Computed values

FeNi5 (C2/m)
functional: r²SCAN
average QTAIM atomic volume of Fe: 10.2 Å3
average QTAIM atomic volume of Ni: 10.8 Å3

Fe3(PO4)2(OH)2 (No. 14)
functional: r²SCAN+U
average QTAIM atomic volume of Fe: 8.3 Å3
average QTAIM atomic volume of H: 1.8 Å3
average QTAIM atomic volume of P: 2.8 Å3
average QTAIM atomic volume of O: 14.5 Å3